First-principles data

Zn substituting for Ga (site 1 of 2) in InCu3Ga4O8 in Pmm2 (1 in 8) was studied in HSE06, where its calculated largest spacing between adjacent energy levels near the Fermi level equals 0.226 eV and its calculated gap between the highest occupied and lowest unoccupied levels equals 0.000 eV. Within HSE06, rhombohedral VMo2C2(11-20) in R-3m (slab thickness = 10.3 Å) is found to have a DOS near E_F (about ±0.2 eV) of 0.506 states/eV per atom. The Vac_Mn^0 defect in tetragonal CsMnF4 in P4/n (calculated in a cell of 24 atoms) was studied in HISS (remark: doubtful: the cell, or its vacuum, may be too small for this result), where its calculated largest spacing between adjacent energy levels near the Fermi level equals 3.589 eV and its calculated gap between the highest occupied and lowest unoccupied levels equals 3.589 eV. Within r2SCAN, Sn substituting for Al in W5MoAl2 in P-4m2 (1 in 8) is found to have an a-axis lattice constant of 4.995 angstrom, a cell length c of 4.967 angstrom, an average bond length at the dopant site (12 nearest neighbors) of 2.838 angstrom and a relative change in volume per atom of 1.109 %.